formula, system, functional, remark, result
interstitial C defect in the near-interface region of an Al₂O₃/4H-SiC(0001) stack, "4.4 Å into amorphous Al₂O₃ from interface 2 (C face, (0001̄), of 4H-SiC), bonded to 1 Al + 2 O at charge +2 and to 3 Al + 1 O at charge -2", TASK, one site in one model; includes a wider rearrangement of the stack; the defect moves or rebonds away from this site; the same calculation in HSE06 missed its lab check, "Et − Ev (-1/-2), 4H-SiC 2.03 eV"
O vacancy close to the interface of polar 4H-SiC surfaces with nitrided SiO₂, "d = 2.0 Å into a-SiO₂ from interface #1, 4H-SiC(0001) (Si face)/SiO₂ (nitrided), site CN = 2 (Si)", TASK, one site in one model; the carrier is trapped on other atoms nearby; its rebonding leaves an atom further out short of a bond; the same calculation in HSE06 missed its lab check, "Et − Ev (+2/+1), 4H-SiC 1.01 eV; Et − Ev (+1/0), 4H-SiC 2.01 eV"